Calculated properties

According to rev-vdW-DF2, subsurface interstitial N under the ferromagnetic Co(0001) surface (the most weakly bound atom of an adsorbed layer of 4.2 N atoms/nm² (2 per cell), with the others left on the surface, most stable site up to 2.15 Å deep) has a height of N above the clean surface's top atoms of -0.80 Å, a distance from N to the nearest Co of 1.80 Å, a distance from N to the nearest other N of the layer of 3.60 Å, a Bader charge of N of -1.09 e and a change in the slab's magnetic moment of -3.6 μB.
According to hybrid DFT (HSE06), interstitial H near the interfaces of the HfO2/SiO2 stack on Si(110) (6.5 Å into Si, measured from interface 1, the upper (110) Si face in contact with SiO2, 2 Si bonds (q = +1), 1 Si bonds (q = -1)) (remark: one site in one model; a metastable level; this method missed its lab check) has a transition level above valence band of Si (0/-1) of 0.58 eV, a transition level below conduction band of Si (0/-1) of 0.54 eV, a transition level above valence band of amorphous SiO2 (0/-1) of 4.14 eV, a transition level below conduction band of amorphous SiO2 (0/-1) of 3.34 eV, a transition level above valence band of amorphous HfO2 (0/-1) of 3.45 eV and a transition level below conduction band of amorphous HfO2 (0/-1) of 2.10 eV.
According to rev-vdW-DF2, the WCl5 adsorbate on a tetragonal WSi2(112) slab with Si termination and a pre-existing I adlayer of 5.6 atoms nm⁻² (supercell area of 1.24 nm²) (remark: the surface itself rearranges; the layer rearranges into a higher form than its reference, and a lower one may exist; the layer has a lower arrangement that the search missed; may include a further rebuilding of the surface) has a shortest bond from adsorbate Cl to surface Si of 2.23 Å and a longest W-Cl bond length within the adsorbate of 2.56 Å.
At the DFT (r2SCAN) level, silver interstitial at the Zn-core 30-degree Shockley partial in SZn (F-43m) (Burgers vector 1/6⟨112⟩, line along ⟨110⟩, glide plane (111), core structure: glide set, unreconstructed, one defect per 15.2 Å of line) (remark: this method missed its lab check in Si; includes the potential of a charged line, which depends on the cell) shows a binding energy to the dislocation (positive if they attract, Fermi level 0.99 eV above the valence band) of 0.22 eV and a binding energy to the dislocation (positive if they attract, Fermi level 1.88 eV above the valence band) of 1.41 eV.
According to harmonic transition-state theory on optB88-vdW//rev-vdW-DF2, the reaction Ir(C2H4)2(acac)* → Ir(C2H4)2* + acac* on Ir(211) precovered with 6.6 CH3 per nm² (1.82 nm² cell, acac: acetylacetonate) (remark: the same calculation in rev-vdW-DF2 missed its lab check on clean surfaces' barriers; the barrier may be far too high, as the path may not begin at the reactant's lowest pose; any barrier to entering the layer is left out; DFT didn't follow the whole path; may be too fast, as any rise to the separated fragments isn't counted) has a log10 of the reaction probability per collision from the gas (300 °C, if the layer doesn't block it) of -8.0.
According to PBEsol (partly with r2SCAN force constants) + T-matrix, the point defect Se_{N} in GaN (charge state +1) (remark: not checked against measurements; the defect's scattering is probably a little low; a charged defect's resonance can depend on the cell's size) has a lowest resonant phonon-scattering frequency (sharp or broad, from the scattering phase shifts) of 3.2 THz.
At the DD-r2SCAN level, a nearest-neighbor N_{As}–Si_{Ga} pair in AsGa (charge-state-specific ground-state geometry) shows a lowest principal value of the elastic dipole (positive if it expands the crystal) (charge -1, Fermi level at the valence band top) of -20.1 eV, a middle principal value of the elastic dipole (positive if it expands the crystal) (charge -1, Fermi level at the valence band top) of -15.5 eV and a highest principal value of the elastic dipole (positive if it expands the crystal) (charge -1, Fermi level at the valence band top) of 1.7 eV.
At the transition-state theory on r2SCAN+rVV10 level, the reaction N-SiF3* + NH3 → N-SiF2(NH2)* + HF (co-reactant's ligand exchange; following N-H* + SiF4 → N-SiF3* + HF; the grafted Si is bonded to one NH of the surface) on β-Si3N4(0001) with 6.0 NH2 and 6.0 NH per nm² (1.50 nm² cell) (remark: this method missed its lab check on barriers; the products lie above the transition state) shows a log10 of the rate of crossing the barrier in s⁻¹ (from the gas at 1 Torr, per free site, 100 °C) of -2.7, a log10 of the rate of crossing the barrier in s⁻¹ (from the gas at 1 Torr, per free site, 200 °C) of -1.9, a log10 of the rate of crossing the barrier in s⁻¹ (from the gas at 1 Torr, per free site, 300 °C) of -1.3, a log10 of the rate of crossing the barrier in s⁻¹ (from the gas at 1 Torr, per free site, 400 °C) of -0.9, a log10 of the rate constant of crossing the barrier in s⁻¹ (from the adsorbed state, 100 °C) of 3.1 and a log10 of the rate constant of crossing the barrier in s⁻¹ (from the adsorbed state, 200 °C) of 5.2.
According to r2SCAN with HSE06 band edges, the point defect Rh_{Mg} in MgSe4Zn3 (P-43m) (alloy with an ordered atomic arrangement) (remark: such peaks were too low in GaN) has an emission peak if radiative (electron capture at charge +1) of 1.66 eV.
At the hybrid DFT (HSE06) level, a nearest-neighbor Ga_{Si}–Sn_{Si} pair in Si (charge-state-specific ground-state geometry) (remark: the pair may not be bound) shows a relaxation volume (charge -1, Fermi level at the valence band top) of 14.5 Å³, a relaxation volume (charge -1, Fermi level at the conduction band bottom) of 17.4 Å³, a slope of the formation energy with tensile biaxial strain in the (001) plane (charge -1, Fermi level at the valence band top) of -112 meV/%, a slope of the formation energy with tensile strain under uniaxial stress along [110] (charge -1, Fermi level at the valence band top, minimum over orientations) of -54 meV/% and a slope of the formation energy with tensile strain under uniaxial stress along [110] (charge -1, Fermi level at the valence band top, maximum over orientations) of -50 meV/%.
At the ωB97M-V//r2SCAN+rVV10 level, SiMe2(NMe2)2 adsorbed on bare InP(110) (associative (non-dissociative) adsorption at 0.68 nm⁻²) (remark: the same calculation in r2SCAN+rVV10 missed its lab check) shows an adsorption energy (negative if bound) of -1.37 eV.
According to HSE06 on r2SCAN geometries, an O atom (bonded to 3 Ga; 3.39 Å from the defect) at an O vacancy holding one H (charge -1; as H on metal; the missing O was bonded to 3 Ga; nearest metals Ga at 1.4 Å, Ga at 1.7 Å, Ga at 2.1 Å, Ga at 3.1 Å and Ga at 3.5 Å) in amorphous Ga2O3 (remark: such values missed their lab check; a learned potential made the glass; metals trap two of the electrons) has a quadrupole coupling C_Q of ¹⁷O of 4.01 MHz.
According to PBEsol ΔSCF on r2SCAN geometries, Si on Y's site next to interstitial H in cubic Y2O3 (Ia-3) (charge 0, on the Y site with 6 O at 2.28 Å, atom: O with 3 Y at 2.12 to 2.20 Å, 2.5 Å from the defect) (remark: such values missed their lab check) has a core-level O 1s binding-energy shift (relative to the perfect crystal) of -0.63 eV.
At the ωB97M-V/C-PCM//B3LYP-D4 level, the aqueous oxidation of the Si-As bond of SiH2(OH)-AsH2 (a cluster model of arsenic-doped silicon) by H2O2 with HF (nonconcerted oxidation, 3 additional explicit H₂O, 1 M preformed etchant complex) (remark: this method missed its lab check) shows a Gibbs energy of the reactant complex relative to the separated reactants (25 °C) of 20.0 kJ/mol, a Gibbs energy of the intermediate relative to the separated reactants (adduct, 25 °C) of 80.5 kJ/mol, a Gibbs energy of the second transition state relative to the separated reactants (As-O forms, Si-As breaks, O-O breaks and 2 H transfers, 25 °C) of 84.1 kJ/mol and a Gibbs energy of the product complex relative to the separated reactants (25 °C) of -378.0 kJ/mol.
At the HSE06 on r2SCAN geometries level, a Ga atom (neighbours O at 1.84, 1.87, 1.89 and 1.89 Å; nearest metal Ga at 3.14 Å; 2.99 Å from the defect) at an O vacancy holding one H (charge 0; as H on metal; the missing O was bonded to 2 Ga and 1 Zn; nearest metals Ga at 1.6 Å, Zn at 1.8 Å, Ga at 3.0 Å, Zn at 3.3 Å and Ga at 3.4 Å) in amorphous Ga-Zn mixed oxide with a molar Ga-to-Zn ratio of 2:1 (remark: a learned potential made the glass; this form is never the stable one in HSE06) shows a net s spin on the atom (in its PAW sphere) of 0.004 electrons, a net p spin on the atom (in its PAW sphere) of 0.005 electrons and a net d spin on the atom (in its PAW sphere) of 0.002 electrons.
At the DFT (r2SCAN) level, an ordered alloy with Sc on 1 of 8 Ti sites in TiN (Fm-3m) (neutral Ti7ScN8 cell of symmetry Fm-3m, in tension along [100], other stresses relaxed) shows a transverse strain (along [010], at 1% tensile strain) of -0.2 %, a transverse strain (along [010], at 2.5% tensile strain) of -0.4 %, a transverse strain (along [010], at 5% tensile strain) of -0.8 %, a transverse strain (along [010], at 7.5% tensile strain) of -1.2 %, a transverse strain (along [010], at 10% tensile strain) of -1.5 % and a transverse strain (along [010], at 12.5% tensile strain) of -1.8 %.
At the level of a mean-field microkinetic model on rev-vdW-DF2 (worse than guessing on published processes), rhodium deposition on Rh(100) by thermal ALD cycles of a [RhCp(CO)2] dose, exposure to O2 and a final H2 step (doses: 10 Pa for 2 s then 100 Pa for 10 s then 100 Pa for 10 s, with 5 s purges) (remark: this model missed its lab check; the precursor already loosens a ligand as it lands; the model has no sink for the precursor's carbon, so any that stays limits growth; saturation is unsure, as dense layers rebuild the surface; the precursor may go on decomposing, so the real window may end far lower; the film may be impure) shows a lowest temperature of the ALD window (scanned from 50 to 400 °C) of 50 °C.
According to hybrid DFT (HSE06), substitutional N on an O site with added F near the amorphous HfO2/amorphous In2O3 interface (d_int = 5.5 Å (in a-In2O3, from interface #1)) (remark: one site in one model; its depth differs with its charge) has a net spin moment (charge state +5) of 1 μB and a largest Hirshfeld spin of one atom, on N (charge state +5) of 0.45 μB.
At the DFT (r2SCAN) level, scandium at the Σ7 (321)[-111] symmetric tilt grain boundary in body-centered cubic molybdenum (solute on the Mo site 2.3 Å away from the interface plane, boundary area of 0.93 nm² per solute atom) (remark: this method missed its lab check) shows a segregation energy from a substitutional site in bulk Mo (negative if bound) of -0.29 eV.
At the ωB97M-V//ωB97X-D3(BJ) level, the ligand-exchange pathway from NbH3F2 + SiH4 to NbH4F + SiH3F in the gas phase (remark: not checked against measurements; the saddle lies below the separated products) shows an activation enthalpy at 298 K (from separated reactants, singlet path) of 86.7 kJ/mol.
According to r2SCAN-D4/SMD//B3LYP-D4 with 12 explicit outer waters, the reduction half-reaction [TiOF(H2O)4]⁺ + H⁺ + e⁻ ⇌ [TiF(OH)(H2O)4]⁺ in aqueous solution (remark: the method's mean absolute error on like measurements is 0.30 V) has a standard reduction potential vs SHE of -0.37 V.
At the LAK with a full core hole on r2SCAN geometries level, an O atom (neighbours Zn at 1.93 Å (which has 4 O), Zn at 1.93 Å (4 O), Zn at 1.94 Å (4 O), In at 2.22 Å (6 O)) in amorphous In-Zn oxide (In:Zn = 1:2) (defect-free, quenched sample 3, 1 eV broadening, energy scale calibrated to ZnO's measured peak) (remark: such values missed their lab check; a learned potential made the glass) shows an onset of the O K-edge absorption (where the cross-section reaches 0.25 Mb) of 532.05 eV, a centroid of the O K-edge absorption (over 528 to 548 eV) of 538.80 eV, a peak energy of the O K-edge absorption (1st of 5 peaks) of 534.1 eV, a peak energy of the O K-edge absorption (2nd of 5 peaks) of 535.7 eV, a peak energy of the O K-edge absorption (3rd of 5 peaks) of 537.6 eV and a peak energy of the O K-edge absorption (4th of 5 peaks) of 539.2 eV.
At the LAK on r2SCAN geometries level, Ge (Fd-3m) with Se on 0.781% of the Ge sites (3.4×10²⁰ cm⁻³) (periodic array of neutral dopants, at the undoped r2SCAN lattice, no spin-orbit coupling, conduction band edge taken at L) (remark: not checked against measurements; its carriers are neither clearly free nor bound) shows a calculated mean energy of the majority-spin impurity band in the gap (above the valence band edge) of 0.68 eV, a calculated bottom of the majority-spin impurity band in the gap (above the valence band edge) of 0.18 eV, a calculated top of the majority-spin impurity band in the gap (above the valence band edge) of 0.86 eV, a filling of the majority-spin impurity band in the gap of 95 %, a share on Se of the majority-spin impurity band in the gap of 12 % and a share on Se's neighbors of the majority-spin impurity band in the gap of 40 %.
At the ωB97X-D3(BJ) level, gaseous Ni(CO)3(py)⁻ (doublet, in loosely held pieces, anion of: tricarbonyl(pyridine)nickel) shows a zero-point energy of 3.074 eV.